Calculated properties

* (100) YRh<sub>2</sub>B<sub>2</sub>C surface (I4/mmm), 3.7 Å slab: SCAN+rVV10 density of states within about 0.2 eV of the Fermi energy 0.358 states/eV per atom